First-principles data

Crystal  System  Functional  Remark  Core-level Ga 2p binding-energy shift (relative to its element's mean in the defect-free film) [eV]
amorphous In-Ga-Zn oxide (In:Ga:Zn = 1:2:1)  Ga atom (with a share of the trapped electrons; neighbours O at 1.83, 1.83 and 1.96 Å; nearest metal In at 2.63 Å; 1.67 Å from the defect) at an O vacancy with one H 3.9 Å away (charge -1; as H on metal; the missing O was bonded to 1 In and 2 Ga; the metals nearest to the vacant site are In at 1.4 Å, Ga at 1.7 Å, Zn at 2.2 Å, Ga at 2.8 Å and Zn at 3.6 Å)  HSE06 ΔSCF on r²SCAN geometries  not checked against measurements; a learned potential made the glass; metals trap two of the electrons, and in HSE06 such forms are almost never as stable as charge +1; without the cell's charged background, about 0.2 eV higher per unit of positive charge  -0.52